orthorhombic Nb3CN2 (Pmmn, orthorhombic), biaxially strained by -2% in the (001) plane
functional: WC
density of states within about 0.4 eV of the Fermi level: 0.445 states/eV per atom